r2SCAN meta-GGA gives Fe2RhAl3 (P4/mmm) an unscreened Drude plasma frequency ħω_p of 3.20 eV, a lowest plasmon energy of 19.67 eV, a plasmonic figure of merit −ε′/ε″ at 633 nm of 0.00, a solar energy absorption of an opaque layer of 44 %, a luminous transmittance of a 10 nm thick film of 28 % and a mean ε2 over 800–2500 nm (interband only, no Drude term) of 37.
r2SCAN meta-GGA predicts that Mg$_5$Sn$_2$ (Cmcm) has an unscreened Drude plasma frequency ħω_p of 4.26 eV, a smallest principal Drude plasma energy ħω_p of 2.57 eV, a lowest plasmon energy of 12.28 eV, a plasmonic figure of merit −ε′/ε″ at 633 nm of 0.00, a solar energy absorption of an opaque layer of 37 % and a luminous transmittance of a 10 nm thick film of 12 %.
r2SCAN meta-GGA predicts that BaCa$_2$Zn$_2$ (Cmmm) has an unscreened Drude plasma frequency ħω_p of 3.95 eV, a smallest principal Drude plasma energy ħω_p of 2.56 eV, a lowest plasmon energy of 9.33 eV, a plasmonic figure of merit −ε′/ε″ at 633 nm of 0.83, a solar energy absorption of an opaque layer of 33 % and a luminous transmittance of a 10 nm thick film of 47 %.
r2SCAN meta-GGA predicts that NiHg (Pm-3m) has an unscreened Drude plasma frequency ħω_p of 6.09 eV, a lowest plasmon energy of 10.13 eV, a plasmonic figure of merit −ε′/ε″ at 633 nm of 0.18, a solar energy absorption of an opaque layer of 41 %, a luminous transmittance of a 10 nm thick film of 44 % and a mean ε2 over 800–2500 nm (interband only, no Drude term) of 18.
r2SCAN meta-GGA predicts that ScZr2Zn (P4mm) has an unscreened Drude plasma frequency ħω_p of 3.04 eV, a smallest principal Drude plasma energy ħω_p of 1.93 eV, a lowest plasmon energy of 14.73 eV, a plasmonic figure of merit −ε′/ε″ at 633 nm of 0.13, a solar energy absorption of an opaque layer of 42 % and a luminous transmittance of a 10 nm thick film of 27 %.
r2SCAN+rVV10 predicts that Po$_5$Rb$_2$ (C2/m) has an unscreened Drude plasma frequency ħω_p of 1.74 eV, a smallest principal Drude plasma energy ħω_p of 0.59 eV, a lowest plasmon energy of 4.73 eV, an optical transparency window width ΔE above the plasmon of 0.00 eV, a solar energy absorption of an opaque layer of 54 % and a luminous transmittance of a 10 nm thick film of 31 %.
r2SCAN meta-GGA predicts that P$_2$Pd$_5$Y (Immm) has an unscreened Drude plasma frequency ħω_p of 3.39 eV, a smallest principal Drude plasma energy ħω_p of 3.03 eV, a lowest plasmon energy of 14.76 eV, a plasmonic figure of merit −ε′/ε″ at 633 nm of 0.22, a solar energy absorption of an opaque layer of 45 % and a luminous transmittance of a 10 nm thick film of 36 %.
r2SCAN meta-GGA gives Co$_2$Si$_2$Tb (I4/mmm) an unscreened Drude plasma frequency ħω_p of 4.08 eV, a smallest principal Drude plasma energy ħω_p of 3.44 eV, a lowest plasmon energy of 17.23 eV, a plasmonic figure of merit −ε′/ε″ at 633 nm of 0.18, a solar energy absorption of an opaque layer of 45 % and a luminous transmittance of a 10 nm thick film of 39 %.
r2SCAN meta-GGA predicts that YMgCuGa (F-43m) has an unscreened Drude plasma frequency ħω_p of 5.43 eV, a lowest plasmon energy of 12.99 eV, a solar energy absorption of an opaque layer of 43 %, a luminous transmittance of a 10 nm thick film of 28 % and a mean ε2 over 800–2500 nm (interband only, no Drude term) of 20.
r2SCAN+rVV10 predicts that Bi$_3$Sn$_4$ (R$\bar{3}$m) has an unscreened Drude plasma frequency ħω_p of 7.10 eV, a smallest principal Drude plasma energy ħω_p of 6.04 eV, a lowest plasmon energy of 5.00 eV, a plasmonic figure of merit −ε′/ε″ at 633 nm of 4.0, a solar energy absorption of an opaque layer of 8 % and a luminous transmittance of a 10 nm thick film of 19 %.
r2SCAN meta-GGA predicts that Al$_4$Ba$_2$InZn$_3$ (P$\bar{4}$m2) has an unscreened Drude plasma frequency ħω_p of 4.73 eV, a smallest principal Drude plasma energy ħω_p of 3.69 eV, a lowest plasmon energy of 11.33 eV, a plasmonic figure of merit −ε′/ε″ at 633 nm of 0.06, a solar energy absorption of an opaque layer of 41 % and a luminous transmittance of a 10 nm thick film of 23 %.
r2SCAN meta-GGA gives Au$_2$BaGa$_3$ (P6/mmm) an unscreened Drude plasma frequency ħω_p of 6.34 eV, a smallest principal Drude plasma energy ħω_p of 6.05 eV, a lowest plasmon energy of 11.46 eV, a plasmonic figure of merit −ε′/ε″ at 633 nm of 0.69, a solar energy absorption of an opaque layer of 28 % and a luminous transmittance of a 10 nm thick film of 26 %.